Simulation summary

We ran r2SCAN-L on YCo₂AlC [Cmcm, no. 63] and found that its N(E) within ~0.4 eV of EF is 0.615 states/eV per atom.